Crystal	Space group	System	Method	Result
NbS2	P-6m2	at 3 GPa	TM	density of electronic states g(E) within roughly 0.2 eV on either side of the Fermi level 0.888 states/eV per atom; Fermi-surface average of vF 2.527 10⁵ m/s
CrPdP	P6̄2m	two-up, one-down spin sequence	r²SCAN	calculated energy band gap 0.00 eV
Cd₄Bi₂O	I4/mmm	fixed Ca₄Bi₂O cell	LDA	density of electronic states g(E) within roughly 0.2 eV on either side of the Fermi level 0.454 states/eV per atom
Cu₂CdSnS₂Se₂	C2	-	PET-MAD-S 1.6 (machine-learned potential)	K0 62 GPa
ZrNiGe	Pnma	-	mBEEF	density of electronic states g(E) within roughly 0.4 eV on either side of the Fermi level 0.441 states/eV per atom
CaCoIn	Pnma	-	PBEsol	K0 69 GPa
GaAlAsSb	Pmc2₁	-	PET-OMat-S (machine-learned potential)	G_Hill 31.95 GPa; modulus of elasticity (Hill average) 79.93 GPa; polycrystalline Poisson's ratio ν (Hill average) 0.251; calculated Vickers hardness (empirical relation) 4.825 GPa; longitudinal sound speed in the polycrystalline material 4.599 km/s; transverse sound velocity vt of the polycrystalline aggregate 2.653 km/s
Ti₂NiAl₃	R3̄m	-	r²SCAN	formation enthalpy -0.53 eV/atom
Na₂ZrTeO₆	R3̄	-	PBEsol	cell length a 5.535 Å; c 13.66 Å; density 4.961 g/cm3; average nearest-neighbor distance ⟨dNN⟩ 2.032 Å
Ti₄WCu₃	P4/mmm	-	WC	magnetic moment per atom 0.25 μB per atom
Ca2Co3Zn	R-3m	-	SevenNet-0 (machine-learned potential)	formation enthalpy 0.01 eV/atom
Nb3Au	Pm-3n	-2.4% biaxial strain in the (001) plane	r²SCAN	density of electronic states g(E) within roughly 0.2 eV on either side of the Fermi level 1.334 states/eV per atom; energy difference ΔE with respect to the unstrained lattice 26.98 meV/atom; mean in-plane stress σ∥ (positive = tensile) -10.50 GPa